Simulation summary

amorphous In-Ga-Zn oxide (In:Ga:Zn = 5:1:3), O atom (bonded to 2 In and 2 Zn; 3.95 Å from the defect) at interstitial H (charge -1; as a hydroxyl; nearest metals Ga at 2.4 Å, Ga at 2.5 Å, In at 2.6 Å, Zn at 3.0 Å and In at 3.1 Å) by DFT (r2SCAN) (remark: not checked against measurements; a learned potential made the glass; it may ionize in a larger cell; metals trap two of the electrons, and in HSE06 such forms are almost never as stable as charge +1; includes a lasting rearrangement of the glass; without the cell's charged background, about 0.2 eV higher per unit of positive charge; with the core hole its sign may differ) -> initial-state ΔBE(O 1s) vs. the O mean in the defect-free film 0.23 eV, O 1s BE shift (initial state only, same atom, defective minus pristine) 0.42 eV
EtCOOH adsorbed on bare Mo(110), intact molecule, surface coverage 0.89 nm^-2 by r2SCAN+rVV10 (remark: this method missed its lab check) -> adsorption energy (negative if bound) -2.01 eV
wurtzite GaN carrying Zn on the cation sublattice at 8.33% site occupancy and O on the anion sublattice at 8.33% site occupancy, 0 GPa, one Ga44Zn4N44O4 quasirandom supercell, spatially uniform +P to −P switching through P6_3/mmc by r2SCAN+rVV10 -> spontaneous polarisation along c, taken as half the switched charge 129.8 μC cm⁻², mean anion displacement relative to the cations 1.277 Å, anion effective charge Z_eff averaged over its displacement -2.88 e
splitting of Ru(CO)5* into Ru(CO)4* and CO* on the RuAl(100) surface with aluminum as the outermost layer by optB88-vdW//rev-vdW-DF2 (remark: the same calculation in rev-vdW-DF2 missed its lab check) -> E_a from the adsorbed reactant 0.13 eV, transition-state level on the energy profile, with the gas-phase reactant as zero -2.03 eV
gas-phase reaction CuCp + H2O → Cu(OH) + CpH by r2SCAN-D4//PBE0-D3(BJ) (remark: not checked against measurements; the saddle lies below the separated products; the barrier from the reactants' complex may be much higher) -> enthalpy of activation, ΔH‡, at T = 298 K for a single step, with separated reactants as the zero of enthalpy -31.1 kJ mol⁻¹
HfCl4 on an a-Al2O3 slab with a surface density of 7.2 F per nm², intact molecule, surface coverage 0.90 nm^-2 by RPBE-D3//r2SCAN+rVV10 (remark: not checked against measurements; one small patch, and a learned potential made the glass; the surface is metastable, as it has a lower form; at best metastable, as a reacted form is lower in r2SCAN+rVV10) -> adsorption energy (negative if bound) -0.85 eV
Si(001)-2x1 with a chemisorbed H layer, band of the twist of BH2 bonded to Ge and Si (mixed with the Ge-B stretch of BH2 bonded to Ge and Si; the lower in wavenumber of 2 such; one mode per cell) at the reacting site after the step BH3(g) + H* → BH2* + H2(g) (at a surface Ge atom next to Si), cell area 2.4 nm² by rev-vdW-DF2 (remark: not checked against measurements; the product may have lower forms) -> infrared intensity per cell for polarization perpendicular to the surface 0.0 km/mol
β-silicon nitride [P6_3/m], N vacancy (V_N), 3-coordinate N site, mean N–Si bond length 1.74 Å, spin-only moments 1 μB (charge 0) and 0 μB (charge -1), charge 0 in a higher-lying local minimum by hybrid DFT (HSE06) (remark: such energies were too low in their lab check) -> vertical emission energy for radiative capture of an electron by the defect in charge state 0 1.79 eV, vertical photoionization energy for electron emission from charge state -1 3.79 eV, photon energy of vertical emission on hole capture at charge -1, if radiative 1.98 eV, optical ionization energy (vertical) for hole detrapping from charge 0 3.98 eV
InGaZnO4 in a low-density amorphous state at 5.53 g/cm³, Ga atom (bonded to 5 O; 3.72 Å from the defect) at interstitial H (charge -1; as H on metal; nearest metals Zn at 1.6 Å, Zn at 1.7 Å, In at 2.3 Å, Ga at 3.3 Å and Zn at 3.5 Å) by DFT (r2SCAN) (remark: such values missed their lab check; a learned potential made the glass; usually not the lowest form at this charge) -> ⁷¹Ga quadrupolar coupling constant C_Q -19.3 MHz, quadrupolar asymmetry 0.62
a single Ru adatom on Ru(0001) with Ag in a quarter of its top layer by transition-state theory on r2SCAN+rVV10 with PBEsol's prefactor (remark: not checked against measurements; the slab's magnetism may be an artefact; the added element's arrangement is assumed) -> hopping rate per path in the easiest direction at 25 °C 3.6e-16 s⁻¹, hopping rate per path in the easiest direction at 100 °C 1.7e-10 s⁻¹, hopping rate per path in the easiest direction at 250 °C 0.00047 s⁻¹, hopping rate per path in the easiest direction at 400 °C 1.8 s⁻¹
single Zr atom on freestanding pristine monolayer 1H-MoTe2 by rev-vdW-DF2 on r2SCAN+rVV10 geometries (remark: the same calculation in r2SCAN+rVV10 missed its lab check) -> E_ads at the most favorable site, referenced to the isolated atom, positive for binding 5.65 eV
amorphous In-Ga-Zn oxide (In:Ga:Zn = 2:2:1), O atom (bonded to 1 In, 1 Ga and 1 Zn; 2.99 Å from the defect) at interstitial H (charge -1; as a hydroxyl; nearest metals Ga at 2.3 Å, In at 2.5 Å, In at 2.7 Å, In at 2.9 Å and Zn at 3.2 Å) by LAK on r2SCAN geometries (remark: such values missed their lab check; a learned potential made the glass; metals trap two of the electrons, and in HSE06 such forms are almost never as stable as charge +1) -> ¹⁷O QCC (C_Q) 3.76 MHz
amorphous In-Ga-Zn-O (In:Ga:Zn = 4:1:1), Ga atom (bonded to 5 O; 2.65 Å from the defect) at interstitial H (charge +1; as a hydroxyl; nearest metals Zn at 2.3 Å, In at 2.6 Å, Ga at 2.7 Å, In at 2.7 Å and In at 2.9 Å) by LAK on r2SCAN geometries (remark: such values missed their lab check; a learned potential made the glass; includes a lasting rearrangement of the glass) -> ⁷¹Ga quadrupolar coupling constant C_Q -9.9 MHz
clean monoclinic HfO2(001), ordered monolayer of the alcohol C12H26O (R-OH → RO* + H*, R = dodecyl, H* on a surface anion), 1-molecule cell, 3.79 molecules/nm² by r2SCAN+rVV10 on rev-vdW-DF2 geometries (remark: not checked against measurements) -> average reaction energy per adsorbate (uncoated surface and gas as reference, negative = favourable) -3.29 eV
step in which adsorbed MoBr4 and adsorbed SiI3 react to give adsorbed MoBr3 and adsorbed SiBrI3 on Si-terminated Mo3Si(110) by RPBE//rev-vdW-DF2 (remark: this method puts whole depositions too far uphill) -> reaction energy with each species adsorbed separately -0.04 eV
interstitial Cu in amorphous MgAl2O4, charge q = +1, average of all cells by PBEsol on r2SCAN geometries (remark: not checked against measurements; a learned potential made the glass) -> E_m for migration 10 Å away from the lowest-energy site 1.75 eV
gaseous HfCp(NH2)⁻, anion of: amido(cyclopentadienyl)hafnium by ωB97M-V//ωB97X-D3(BJ) -> ground state multiplicity M 2
gaseous InCl2(OCH2CF3), name: dichloro(2,2,2-trifluoroethoxo)indium by binary-encounter-Bethe (BEB) theory on Hartree-Fock orbitals with an ωB97M-V threshold (remark: not checked against measurements) -> total ionisation cross section σ_ion for 12 eV electrons 0.241 Å², total ionisation cross section σ_ion for 15 eV electrons 1.50 Å², total ionisation cross section σ_ion for 20 eV electrons 4.39 Å², total ionisation cross section σ_ion for 30 eV electrons 9.33 Å², total ionisation cross section σ_ion for 50 eV electrons 14.5 Å², total ionisation cross section σ_ion for 70 eV electrons 16.3 Å²
WSi2 (tungsten disilicide), [1-10]-oriented step edge on the (110) face, C11b structure, unreconstructed, one layer high, from the vicinal (2 2 -1) surface with terraces 15.6 Å wide, second lowest-energy edge termination in PBEsol at midway chemical potentials, whose least coordinated atom is Si with 5 neighbours, stoichiometric by RPBE on rescaled PBEsol geometries (remark: the same calculation in r2SCAN+rVV10 missed its lab check; the unreconstructed terrace may be unstable against steps) -> ledge formation energy per edge repeat unit 413 meV, step line energy 90.0 meV/Å
amorphous hydrogenated silicon carbonitride (a-SiCN:H) containing 39 at.% hydrogen (Si36N22C28H54 model), reaction Si-N + HCl → Si-Cl + H-N of one molecule with one Si-N bond, one representative bond, length 1.77 Å, reacting Si center with 1 N and 3 C neighbors, departing N with 3 Si at 113° and 119° relative to the bond by transition-state theory on r2SCAN+rVV10 (remark: not checked against measurements; the glass is a bond-switching model; may be several orders of magnitude too high; the highest of 2 saddles; rough, as the saddle's unstable mode wasn't resolved; no tunnelling or back reaction) -> log10 rate coefficient (s⁻¹, molecule already at the bond, 25 °C) -15.6, reaction rate per bond at 25 °C in equilibrium with a gas reservoir at 1 bar (log10 of the value in s⁻¹) -15.9
reaction Rh(EtCp)(chd)* → Rh(cyclo[CH2CHCHCHCHCH])(EtCp)* + H* on Rh(211), chd: 1,3-cyclohexadiene by optB88-vdW//rev-vdW-DF2 (remark: this method puts whole depositions too far uphill; a bond is so stretched that an adsorbate may be little more than its pieces) -> reaction energy with each species adsorbed separately -1.62 eV
h-boron nitride, Fe dopant on a B site (Fe_B), chemical potentials referenced to the elemental phases by r2SCAN+rVV10 with HSE06 band edges (remark: not converged with the cell's size; not checked against measurements) -> defect formation energy with E_F halfway between the VBM and CBM 5.92 eV, lowest-formation-energy charge state at midgap 0.00 e
amorphous In-Ga-Zn oxide (In:Ga:Zn = 2:1:1), O atom (bonded to 1 In, 2 Ga and 1 Zn; 2.78 Å from the defect) at an O vacancy (charge 0; the missing O was bonded to 2 Ga and 1 Zn; nearest metals Zn at 1.5 Å, Ga at 1.6 Å, Ga at 2.3 Å, Ga at 2.5 Å and Ga at 3.4 Å) by HSE06 on r2SCAN geometries (remark: such values missed their lab check; a learned potential made the glass) -> ¹⁷O QCC (C_Q) -3.35 MHz
indium gallium oxide (amorphous, 1 In per 5 Ga), Ga atom (bonded to 4 O; 3.18 Å from the defect) at interstitial H (charge -1; as H on metal; nearest metals Ga at 1.6 Å, Ga at 2.0 Å, Ga at 2.4 Å, In at 3.1 Å and Ga at 3.2 Å) by HSE06 on r2SCAN geometries (remark: such values missed their lab check; a learned potential made the glass; usually not the lowest form at this charge) -> ⁷¹Ga quadrupolar coupling constant C_Q 10.0 MHz